First-principles data

* BaMnNiP2 [I-4m2, #119], applied [001]–[100] shear of +3%: vdW-DF2 calculated band-gap energy 0.00 eV
* Ni4BiSn2Sb [I4/mmm, #139]: HSE06 hybrid DFT calculated band-gap energy 0.00 eV